gaseous IrCp(C2H4), name: (cyclopentadienyl)(ethylene)iridium
functional: CCSD(T)//ωB97X-D3(BJ)
remark: not checked against measurements
vertical ionization energy: 7.18 eV
adiabatic ionization energy: 6.90 eV
vertical electron affinity: 0.67 eV
adiabatic electron affinity: 0.96 eV
anion vertical detachment energy: 1.10 eV

gaseous CrCl, name: chromium monochloride
functional: ωB97M-V//ωB97X-D3(BJ)
remark: not checked against measurements
vertical ionization energy: 8.28 eV
adiabatic ionization energy: 8.20 eV
vertical electron affinity: 0.93 eV

gaseous Rh(iPr-amd)(CO)2, name: dicarbonyl(N,N'-diisopropylacetamidinato)rhodium
functional: ωB97M-V//ωB97X-D3(BJ)
remark: not checked against measurements
vertical ionization energy: 7.38 eV
adiabatic ionization energy: 7.03 eV
adiabatic electron affinity: 0.31 eV
anion vertical detachment energy: 1.28 eV

gaseous InF2Br, name: bromodifluoroindium
functional: CCSD(T)//ωB97X-D3(BJ)
remark: not checked against measurements
vertical ionization energy: 11.73 eV
adiabatic ionization energy: 11.06 eV
vertical electron affinity: 1.30 eV
adiabatic electron affinity: 2.41 eV
anion vertical detachment energy: 3.47 eV

gaseous LuS, name: lutetium monosulfide
functional: ωB97M-V//ωB97X-D3(BJ)
remark: not checked against measurements
vertical ionization energy: 6.89 eV
adiabatic ionization energy: 6.87 eV
vertical electron affinity: 1.92 eV
adiabatic electron affinity: 2.00 eV
anion vertical detachment energy: 2.02 eV

gaseous LuI, name: lutetium monoiodide
functional: ωB97M-V//ωB97X-D3(BJ)
remark: not checked against measurements
vertical ionization energy: 7.10 eV
adiabatic ionization energy: 7.12 eV

gaseous SiF(NHMe), name: fluoro(methylamido)silicon
functional: CCSD(T)//ωB97X-D3(BJ)
remark: not checked against measurements
vertical ionization energy: 9.53 eV
adiabatic ionization energy: 9.08 eV

gaseous SeMeCl, name: chloro(methyl)selenium
functional: r2SCAN-D4//ωB97X-D3(BJ)
remark: not checked against measurements
vertical ionization energy: 8.69 eV
adiabatic ionization energy: 8.62 eV
adiabatic electron affinity: 1.56 eV
anion vertical detachment energy: 2.79 eV

gaseous SiF(OH), name: fluoro(hydroxo)silicon
functional: ωB97M-V//ωB97X-D3(BJ)
remark: not checked against measurements
vertical ionization energy: 10.53 eV
adiabatic ionization energy: 9.92 eV

gaseous SiH2(AsH3), name: (arsine)dihydridosilicon
functional: ωB97M-V//ωB97X-D3(BJ)
remark: not checked against measurements
vertical ionization energy: 8.09 eV
adiabatic ionization energy (the cation is rearranged): 7.10 eV

gaseous HfCl2(NH3), name: amminedichlorohafnium
functional: B2GP-PLYP-D3(BJ)//ωB97X-D3(BJ)
remark: not checked against measurements
vertical ionization energy: 6.29 eV
adiabatic ionization energy: 5.71 eV

gaseous TaH4, name: tantalum tetrahydride
functional: r2SCAN-D4//ωB97X-D3(BJ)
remark: not checked against measurements
vertical ionization energy: 7.90 eV
adiabatic ionization energy: 7.88 eV
vertical electron affinity: 1.25 eV
adiabatic electron affinity: 1.37 eV
anion vertical detachment energy: 1.50 eV